Pb₄Cd₃SnSe₈ (Pm), neutral Li at an interstitial site (Liᵢ), 32-site supercell, all Δμ = 0 relative to the elemental phases by SCAN (remark: doubtful: it includes the strain energy of another functional's geometry) -> E_f -0.51 eV
Nb6PtAg (Pm-3), Au substituting for Pt, 1 in 4 by PBEsol -> mean density of states in a window of roughly ±0.4 eV centred on EF 1.077 states/eV per atom
Sr5Si2Bi (I4/mcm), neutral Bi vacancy, 32-atom cell, from the pure elements by PBEsol (remark: doubtful: it relaxed to a cell whose proportions differ from the given one's by over 8%) -> E_f 3.17 eV
ScPdIn2 (C2/m), Sn substituting for In (12-fold site), 1 in 16 by r²SCAN -> mean density of states in a window of roughly ±0.4 eV centred on EF 0.530 states/eV per atom
AlNbO₄ (P2/c), (001) face, film thickness 4.9 Å by HSE06 -> surface energy 1.20 J m⁻²
monoclinic LaTaO₄, Y replacing La (Y(La)), 12.5% Y doping by PBE0 -> calculated width of the largest electronic gap close to EF 5.852 eV, calculated E_LUMO − E_HOMO 5.852 eV
MgCdZnSe3 (P63mc), (10-10) surface, 3.6 Å film by r2SCAN+D3(BJ) -> surface energy 0.42 J m⁻²
Ca₂Pd₃Bi (R3̄m), neutral H at an interstitial site (Hᵢ), simulation box of 24 atoms by HSE12s -> mean density of states in a window of roughly ±0.4 eV centred on EF 0.350 states/eV per atom
CN (Pnnm), (010) surface, 13.2 Å film by PBEsol (remark: doubtful) -> WF 4.16 eV
Ta2W2Se7Te (Pm) by rVV10 -> mean density of states in a window of roughly ±0.4 eV centred on EF 0.510 states/eV per atom
ordered NaBr₀.₅Cl₀.₅ (P4/mmm) by LDA -> NaCl–NaBr mixing energy (Fm3̄m endmembers as reference) 14.67 meV atom⁻¹
Cs2CdAsH (P21/m), (100) surface, 7.2 Å film by PBEsol -> IP 2.32 eV
RbKMgH4 (I4mm) by r2SCAN-L (remark: doubtful) -> hole effective mass mh* harmonically averaged over directions 1.640 m_0
K2LiAgTiS4 (P1) by HSE06 -> absorption edge at α = 10 μm⁻¹ 3.268 eV, reflectance at 589 nm 16.08 %, 589 nm refractive index 2.337, extinction coefficient k at 589 nm 0.058, 193 nm refractive index 2.012, extinction coefficient k at 193 nm 1.070
VSe₂ (R3m), atomically thin sheet, 2-layer stack by r2SCAN+rVV10 -> highest spin magnetic moment among all atomic sites 1.124 μB
MgSc3Zn (Cmcm), (010) surface, 9.5 Å film by HSE06 -> calculated E_gap 0.00 eV
SrScAgTe₃ (Cmcm) by PBEsol -> absorption edge at α = 10 μm⁻¹ 1.467 eV, reflectance at 589 nm 41.11 %, 589 nm refractive index 4.037, extinction coefficient k at 589 nm 1.431, 193 nm refractive index 1.407, extinction coefficient k at 193 nm 2.105
Ca2NiCuSn4 (Amm2), (010) surface, 4.4 Å film by PBEsol -> WF 3.56 eV
ilmenite-type ZnGeO3 (R-3), Si substituting for Zn, 1 in 8 by HSE06 -> energy of substitution 2.62 eV
Y2Rh5P2 (P4/mmm), neutral H interstitial, 36-atom cell, from the pure elements by r2SCAN+SOC -> E_f -0.07 eV
KAlSeTe (I2₁2₁2₁) by PET-OMAD-S (machine-learned potential) -> maximum zone-centre vibrational frequency of the computational cell 367.1 cm-1
MgBe2Te3 (Cc), (010) surface, 6.3 Å film by HSE06 -> calculated Eg (direct) 2.685 eV
BaSrUNiO₆ (F4̄3m) by PBEsol+SOC -> magnetic moment 0.20 μB per atom
CaRhSi (P4/nmm), (100) face, film thickness 4.1 Å by HSE06 -> calculated E_gap 0.00 eV